Computed values

aminated monoclinic HfO2(001), with 3.8 bridging NH2 and 3.8 bridging OH per nm², reaction N-H* + MoO2Cl2 → N-MoO2Cl* + HCl at a full inhibitor layer of aniline (bound by aniline + NH2* → C6H6N* + NH3; 3.8 per nm²), less one molecule per cell,, 1.06 nm² cell / rev-vdW-DF2//r2SCAN+rVV10 (remark: not checked against measurements; an unconfirmed saddle; the slab has a lower form) / transition-state energy (relative to the separated reactants): -0.23 eV / activation barrier (from the adsorbed state): 0.91 eV / shift of the transition-state energy by the inhibitor (inhibited less uninhibited surface, each at its best site): 0.20 eV
bare Ru(0001) surface, reaction CCTBA → Co2(CO)5(C6H10)* + CO* (CCTBA = dicobalt hexacarbonyl tert-butylacetylene) at a full inhibitor layer of aniline (bound by aniline → C6H6N* + ½ H2; 1.9 per nm²), 1.57 nm² cell / rev-vdW-DF2//r2SCAN+rVV10 (remark: not checked against measurements; from a constrained structure, not a true saddle; the top may be a constrained point on the way into the layer) / transition-state energy (relative to the separated reactants): -0.72 eV / shift of the transition-state energy by the inhibitor (inhibited less uninhibited surface, each at its best site): 5.20 eV